[r2SCAN+rVV10] rocksalt AlN co-doped with 4.17% Hf on the cation sublattice and 4.17% C on the anion sublattice, stress-free, one quasi-random Al46Hf2C2N46 cell: mean atomic charge of Al from Bader analysis = 2.54 e, mean atomic charge of Hf from Bader analysis = 2.34 e, mean atomic charge of N from Bader analysis = -2.51 e, mean atomic charge of C from Bader analysis = -2.93 e
[hybrid DFT (HSE06)] O vacancy with added F near the amorphous Al2O3/amorphous InGaZn4O7 interface, 6.4 Å into the amorphous InGaZn4O7 from interface 1 (remark: one site in one model; a lower structure may be missing; not checked against measurements): energy to release F to an interstitial site 7.0 Å into amorphous InGaZn4O7, Fermi level at the VBM of amorphous InGaZn4O7 = -1.15 eV, binding energy (positive if bound) relative to interstitial F 7.0 Å into the amorphous InGaZn4O7, Fermi level at mid-gap of amorphous InGaZn4O7 = 1.32 eV
[RPBE//rev-vdW-DF2] the reaction cyclo[CH2CH2CH2CH2CH2CH2CHCH]* → cyclo[CH2CH2CH2CHCH2CH2CHCH]* + H* on Rh(211) (remark: not checked against measurements): surface reaction energy ΔE, each adsorbate in its own cell = 0.77 eV
[optB88-vdW//rev-vdW-DF2] CH3CHOH adsorbate on Ru(0001) precovered with ethylcyclopentadienyl at an areal density of 1.9 nm⁻², 1.59 nm² cell (remark: the same calculation in rev-vdW-DF2 missed its lab check on clean surfaces): ΔE_form with CH4, H2O and H2 gases as the energy reference = 1.36 eV
[optB88-vdW//rev-vdW-DF2] the reaction HfI* + H* → Hf* + HI* on Si-terminated HfSi(210) (axes b < c < a) (remark: this method puts whole depositions too far uphill): surface reaction energy ΔE, each adsorbate in its own cell = 2.29 eV
[transition-state theory on rev-vdW-DF2//r2SCAN+rVV10] a-SiO2 with an OH site density of 4.1 sites/nm², triethylaluminium adsorbed on a full inhibitor layer of (dimethylamino)trimethylsilane (bound by SiMe3(NMe2) + H* → SiC3H9* + C2H7N; 2.8 per nm²), less one molecule per cell,, 1.45 nm² cell (remark: not checked against measurements; one patch of a glass that a learned potential made; the slab has a lower form; with estimated vibrations): Arrhenius activation energy of molecular desorption at 250 °C = 0.84 eV, log10 of the molecular desorption rate constant in s⁻¹ at 150 °C = 9.4, log10 of the molecular desorption rate constant in s⁻¹ at 250 °C = 11.4, log10 of the molecular desorption rate constant in s⁻¹ at 350 °C = 12.6
[r2SCAN+rVV10] initially bare Mo(100), after adsorbing 15.2 F per nm², 0.79 nm² cell (remark: r2SCAN+rVV10's magnetism here may be an artefact): mean net atomic charge (Bader) before modification, surface Mo that gains 3 added F neighbours = -0.10 e, mean QTAIM (Bader) atomic charge of surface Mo in the modified surface, 3 added F attached = 1.00 e, mean Mo–Mo back-bond length before modification, for back bonds that stay intact, surface Mo bonded to 3 of the added F = 2.713 Å, mean Mo–Mo back-bond length after modification, intact back bonds of surface Mo bonded to 3 added F = 2.879 Å
[DFT (r2SCAN)] Cu (space group Fm-3m), free-standing 2.32 nm thick (100) film, 13 atomic layers (remark: this method missed its lab check on elements' work functions): workfunction ϕ = 4.53 eV